DFT results

## amorphous InGaZnO₄ generated with a cooling rate of 3 K/ps, Zn atom (bonded to 4 O; to 5 O without the defect; 2.46 Å from the defect) at an O vacancy holding two H (charge 0; as two H on metals; the missing O was bonded to 1 In, 1 Ga and 2 Zn; nearest metals Ga at 1.9 Å, Zn at 2.2 Å, In at 2.4 Å, Zn at 2.5 Å and Ga at 3.5 Å)
LAK on r²SCAN geometries results
remark: such values missed their lab check; a learned potential made the glass
nuclear quadrupole coupling constant C_Q of ⁶⁷Zn: -36.4 MHz